MnPt6Ni5 (space group P2/m), (001) surface, 12.9 Å film by DFT (r2SCAN) => density of states within about 0.2 eV of the Fermi level 0.839 states/eV per atom, spin polarisation near the Fermi level -51.70 %, largest spin moment on one atom 3.870 μB
CuCo2As2O8 (space group P-1), (001) surface, 18.7 Å film by hybrid DFT (HSE06) => ionization potential 8.01 eV
Pd$_{4}$Te(010) surface (space group Fdd2), thickness t = 6.6 Å by TM => work function 4.51 eV
BaPt$_{4}$Al$_{6}$ (space group P$\bar{6}$m2), Al$_\text{Pt}^{×}$ center (9-fold site), relative to the pure elements, supercell of 33 atoms by PET-MAD-S 1.6 (machine-learned potential) => formation energy 2.94 eV